Calculated properties

thermal ALD of Ru on Ru(0001) from Ru(C6H6)(chd), then O2, then NH3 (doses: 10 Pa for 2 s then 100 Pa for 10 s then 100 Pa for 10 s, with 5 s purges, chd: 1,3-cyclohexadiene) was studied in a mean-field microkinetic model on r2SCAN+rVV10//rev-vdW-DF2 (worse than guessing on published processes) (remark: this model missed its lab check; depends on steps whose barriers are unknown; the model has no sink for the precursor's carbon, so any that stays limits growth; no growth of Ru, with solid RuO2 favoured; that may be false, as this functional puts deposition too far uphill), where its net Ru atom uptake per ALD cycle at 100 °C equals 0.00 atoms/nm² and its net Ru atom uptake per ALD cycle at 200 °C equals 0.00 atoms/nm².